According to optB86b-vdW, an Ir2Rh(001) slab in Immm, No. 71 (4.0 Å thick film) has an electron work function of 5.14 eV.
According to DFT (r2SCAN), substitutional Ge on the Pd site (GePd) (site 1 of 2) in D022 NbPd3 in I4/mmm, No. 139 (6.67% Ge doping) has a lattice parameter along the a axis of 3.903 angstrom, a c-axis lattice parameter of 8.036 angstrom, an average of the 12 shortest interatomic distances from the doping site of 2.803 angstrom and a relative change in volume per atom of 0.236 %.
According to r2SCAN+D4, stannite Cu2HgSiTe4 has a computed largest eigenvalue gap in the neighborhood of the Fermi level of 0.304 eV and a computed HOMO-LUMO gap of 0.304 eV.
At the DFT (r2SCAN) level, substitutional Cd on the Au site (CdAu) (4-fold site) in BaAu2GaAl in Cmme, No. 67 (1 of 12 replaced) shows a D(E) averaged from about 0.4 eV below to about 0.4 eV above E_F of 0.518 states/eV per atom.
According to SOGGA11, substitutional Sn on the Ta site (SnTa) in TiTa2Mo in Immm, No. 71 (1 of 18 replaced) (remark: doubtful: the average over energy may be far from the value at the Fermi level itself, and can even change the other way) has a D(E) averaged from about 0.4 eV below to about 0.4 eV above E_F of 1.086 states/eV per atom.
At the DFT (PBEsol) level, W6Mo in Fmmm shows a volume of 15.6 A^3/atom.
At the PET-OMat-S (machine-learned potential) level, substitutional Ir on the Ru site (IrRu) in Nb6RuIn in Pm-3, No. 200 (1 of 4 replaced) shows a substitutional energy of -0.93 eV.
At the GLLB-SC level, a neutral Sb-on-P antisite in Ga5PSb4 in I-4 (40-atom cell) shows a computed largest eigenvalue gap in the neighborhood of the Fermi level of 0.680 eV and a computed HOMO-LUMO gap of 0.680 eV.
At the DFT (r2SCAN) level, substitutional I on the Se site (ISe) (4-fold site) in BaMgCuSe3 in Cmcm, No. 63 (1 of 18 replaced) shows a lattice parameter along the a axis of 4.114 angstrom, a unit-cell edge length b of 13.88 angstrom, a c-axis lattice parameter of 10.41 angstrom, an average of the 4 shortest interatomic distances from the doping site of 2.855 angstrom and a relative change in volume per atom of 2.302 %.
According to DFT (PBEsol), Sr2ZnAsSb in Cmc2_1, No. 36 has a density of 4.985 g/cm³, an avg. NN distance r_NN of 2.761 angstrom, a lattice parameter along the a axis of 4.400 angstrom, a unit-cell edge length b of 18.32 angstrom, a c-axis lattice parameter of 7.230 angstrom and a mean separation ⟨d⟩ between antimony and its 2 closest neighbors of 2.629 angstrom.
At the hybrid DFT (HSE06) level, a neutral Sc monovacancy (VSc) (site 1 of 2) in Sc6Sb5Se in C2/m, No. 12 (36-atom supercell, referenced to the pure elements) (remark: doubtful: it includes the strain energy of another functional's geometry) shows a formation energy of 2.85 eV.
According to MACE-MPA-0 (machine-learned potential), a neutral Sc-on-Zn antisite defect (ScZn) in Sc4Pd2NiZn in R-3m, No. 166 (32-atom supercell, referenced to the pure elements) has a formation energy of 1.42 eV.
According to PET-OMat-S (machine-learned potential), Pt4NiAlCo4 in Cmmm, No. 65 has a Debye temperature from elastic constants of 360.0 K.
At the WC level, Lu2SbPO8 in P-42m shows a ΔH_f of -2.58 eV/atom.
At the DFT (PBEsol) level, a Ti2PdZn(100) slab in I4/mmm, No. 139 (7.7 Å thick film) shows an electron work function of 4.02 eV.
According to OFR2, substitutional Cu on the Pt site (CuPt) (site 3 of 4) in MoPt9In2 in P4/mmm, No. 123 (1 of 18 replaced) (remark: doubtful: it includes the strain energy of another functional's geometry) has a substitutional energy of 0.29 eV.
At the hybrid DFT (HSE06) level, a (100) slab of cherepanovite (RhAs) (11.2 Å thick film) shows an electron work function of 4.99 eV.
At the DFT (PBEsol) level, an In2AsSb(110) slab in Pmc2_1, No. 26 (15.4 Å thick film) shows a surface energy per unit area of 0.44 J m-2.
According to DFT (r2SCAN), substitutional K on the Sr site (KSr) in SrCa2Cu2 in P4/mbm, No. 127 (1 of 6 replaced) has a lattice parameter along the a axis of 7.965 angstrom, a c-axis lattice parameter of 4.425 angstrom, an average of the 4 shortest interatomic distances from the doping site of 3.328 angstrom and a relative change in volume per atom of 0.407 %.
According to DFT (PBEsol), a neutral O vacancy (next to 3 Bi) in AgBi2O3F in P21/m (28-atom cell) has a computed largest eigenvalue gap in the neighborhood of the Fermi level of 0.800 eV and a computed HOMO-LUMO gap of 0.800 eV.
At the SCAN+rVV10 level, a neutral In monovacancy (VIn) in YInGeS4 in P2_1, No. 4 (28-atom supercell) shows a computed largest eigenvalue gap in the neighborhood of the Fermi level of 1.556 eV and a computed HOMO-LUMO gap of 0.000 eV.
At the PBEsol+DMFT level, antiperovskite InCo3N shows a largest persistent d-electron local moment in the paramagnet of 0.564 μ_B, a maximum equal-time d-shell moment of 1.498 μ_B and a mass enhancement m*/m of 2.182.
At the DFT (r2SCAN) level, a Sc2Mn2CSi2(100) slab in I4/mmm, No. 139 (9.4 Å thick film) shows a D(E) averaged from about 0.2 eV below to about 0.2 eV above E_F of 0.590 states/eV per atom, a spin polarization near E_F of 8.11 % and a maximum local spin moment of 2.789 μ_B.
According to r2SCAN+rVV10, Mn12Ge2SnSi in Fm-3 (remark: doubtful: the cells may be in different spin or electronic states, so their differences needn't come from the stated change) has an enthalpy of mixing ΔH_mix from the Pm-3 end members Mn6GeSi and Mn6GeSn of -36.78 meV atom⁻¹.